First-principles data

According to HSE06, C on O's site next to Ta on Hf's site in monoclinic HfO2 in P21/c (remark: C_O–Ta_Hf(+7) may not be converged) has a metastable transition level (+7/+6) above E<sub>v</sub> of 1.95 eV and a metastable transition level (+7/+6) below E<sub>c</sub> of 3.73 eV.

At the r²SCAN+U+rVV10 level, triclinic CoI<sub>2</sub>O<sub>3</sub>Sb<sub>2</sub> in P-1 shows an E<sub>exf</sub> of 15.3 meV Å⁻², an exfoliation energy E<sub>exf</sub> of 42 meV/atom and an ionisation energy of the monolayer of 6.32 eV.

At the r²SCAN with HSE06 band edges level, N at the O position in rhombohedral double perovskite Ba<sub>2</sub>BiO<sub>6</sub>Sb (in the growth environment that most promotes this defect) shows an E<sub>form</sub> (E<sub>F</sub> at midgap) of 2.77 eV.

According to r²SCAN+rVV10, the (10-11) surface of Sr3Te2Se in P-3m1 (ending in half a plane of Sr over Te, Sr and Se) has a surface energy γ of 0.67 J/m2.

According to r²SCAN with HSE06 band edges, O vacancy in AgAuO2 in P21/c (in equilibrium with the phases into which the crystal would decompose) has a formation energy E<sub>f</sub> of the defect with charge 0 for a Fermi level at the top of the valence band of 1.30 eV, a formation energy E<sub>f</sub> of the defect with charge -1 for a Fermi level at the top of the valence band of 2.74 eV and a formation energy E<sub>f</sub> of the defect with charge -2 for a Fermi level at the top of the valence band of 4.52 eV.

At the r²SCAN with HSE06 band edges level, F at the O position in tetragonal praseodymium oxytelluride in I4/mmm (in the growth environment that most promotes this defect) shows an E<sub>form</sub> (E<sub>F</sub> at midgap) of -0.72 eV.

At the r²SCAN with HSE06 band edges level, Pb on Ga's site in zinc-blende GaAs in F-43m shows a zero-phonon energy for hole capture at a centre of charge 0 of 1.18 eV, a lattice reorganization energy λ (h⁺ capture, initial q = 0) of 0.14 eV, a mean phonon energy E<sub>ph</sub> for capture of a hole by the 0 charge state of 26 meV, a lower-bound estimate of the Huang–Rhys parameter S for hole trapping in charge state 0 of 5.3, a classical barrier height E<sub>b</sub> for nonradiative h⁺ capture at q = 0 of 2.03 eV and a PL peak position for radiative hole capture by the 0 charge state of 1.05 eV.

At the HSE06 level, the (102) face of tetragonal CdCu<sub>2</sub>Se<sub>4</sub>Si in I-42m (terminated by Se over Cu<sub>2</sub>CdSiSe<sub>2</sub>, from the bulk band edges) shows an electron affinity (EA) of 4.31 eV.

According to r2SCAN, dilute B at the Ge position in cubic GeIrMn<sub>3</sub> in P2<sub>1</sub>3 has a solution energy at the solubility limit of 1.51 eV and a volume change of -9.5 Å³ per solute atom.

According to r²SCAN with HSE06 band edges, A-lanthanum(III) oxide has a p-type doping limit above the VBM of 1.20 eV.

At the HSE06 level, a configurationally random alloy of V<sub>x</sub>Ti<sub>1−x</sub>O<sub>2</sub> (x = 0.1) in Pnma shows a theoretical E<sub>gap</sub> of 2.91 eV.

At the r²SCAN+rVV10 level, a configurationally random alloy of Sc<sub>2</sub>Te<sub>0.312</sub>S<sub>2.688</sub> in Fddd shows a mixing energy of 20.8 meV/atom, an Ω (regular solution model) of 0.371 eV per shared site, a volumetric mass density of 3.27 g/cm³ and a deviation from Vegard's law, (V − V<sub>Vegard</sub>)/V<sub>Vegard</sub> of 0.2 %.

At the r2SCAN level, the (210) face of rock-salt magnesium selenide in Fm-3m (terminated by MgSe over MgSe, from the bulk band edges) shows an IP of 5.50 eV.

According to r2SCAN, the (210) surface of cubic SrTiO3 in Pm-3m (ending in half a plane of SrO over TiO2) has a half the trace of the surface stress tensor (tensile positive) of 0.0 N/m.

According to r²SCAN+rVV10, a self-trapped electron polaron in orthorhombic CdCsHoTe<sub>3</sub> in Cmcm (remark: no self-trapped carrier was found) has a trapping energy of 0.00 eV.

According to r²SCAN with HSE06 band edges, interstitial H in Ag2InGaO4 in P-3m1 (in equilibrium with the phases into which the crystal would decompose) has a formation energy E<sub>f</sub> of the defect with charge +1 for a Fermi level at the top of the valence band of 0.22 eV and a formation energy E<sub>f</sub> of the defect with charge 0 for a Fermi level at the top of the valence band of 1.92 eV.

According to r²SCAN with HSE06 band edges, an O interstitial in benitoite-type KMgO<sub>9</sub>P<sub>3</sub> (remark: further charges may be stable) has a number of unpaired electrons in the 0 charge state of 0.00, a number of unpaired electrons in the -1 charge state of 1 and a number of unpaired electrons in the -2 charge state of 0.00.

At the r²SCAN+rVV10 level, the (0001) face of rhombohedral P<sub>2</sub>Se<sub>6</sub>Si in R3 (terminated by 3 Se over P, from the bulk band edges) shows an IP of 5.92 eV.

At the r2SCAN level, the (010) surface of Hf3TiO8 in P-1 (ending in 2 O over O, from the bulk band edges) shows an IP of 7.72 eV.

At the r2SCAN level, the (001) face of tetragonal GeVZr in I4/mmm (terminated by Zr over Ge) shows a half the trace of the surface stress tensor (tensile positive) of -1.1 N/m.

According to r2SCAN, a dilute Nb solute in Pd2Si in P-62m (remark: it replaces Pd) has a solution energy at the solubility limit of 0.91 eV and a volume change of 4.4 Å³ per solute atom.

According to HSE06, the (001) surface of Sr3CaCu4O8 in Pmmm (ending in SrO over CuO, SrO, CuO and CaO, from the bulk band edges) has an IP of 3.72 eV.

According to HSE06, a configurationally random alloy of Hf<sub>x</sub>Zr<sub>1−x</sub>SiO<sub>4</sub> (x = 0.875) in I4<sub>1</sub>/amd has a theoretical energy gap including spin-orbit interaction of 6.77 eV.

According to HSE06, the O vacancy complexed with Mg at the Hf position in monoclinic hafnium zirconate in Pc (ordered mixed crystal) (remark: the host may rearrange around Mg_Hf(0)) has a binding energy E<sub>b</sub> for neutral pair from neutral constituents (energy released on pairing) of 6.98 eV.